Calculated properties

formula; system; theory; remark; desorption energy of the product molecule [eV]
OH-terminated a-SiO2, 4.1 OH/nm²; "etch step (*O)2SiF2 + HF(g) + NH3(g) → (*O)SiF3 + *OH + NH3(g) (HF breaking the Si-O back bond, with NH3 as the proton's relay; once the site has reacted with 1 HF), bonded neighbors of one Si in the initial state: F (1.57 Å), F (1.57 Å), O (1.61 Å), O (1.61 Å), lateral cell area 1.45 nm²"; HSE06-D3(BJ)//r2SCAN+rVV10; "not checked against measurements; a better way to the gas may need less; one patch of a glass that a learned potential made; one site of one small amorphous model; the surface is metastable, as it has a lower form"; 0.73
β-Si3N4(0001) with 6.0 NH2 and 6.0 NH per nm²; etch step (*N)2(*NH)Si(NH2) + HF(g) + H2O(g) → (*N)(*NH)SiF(NH2) + *NH + H2O(g) (HF breaking the Si-N back bond (to *N), with H2O as the proton's relay), 1.50 nm² cell; HSE06-D3(BJ)//r2SCAN+rVV10; "not checked against measurements; a better way to the gas may need less"; 0.54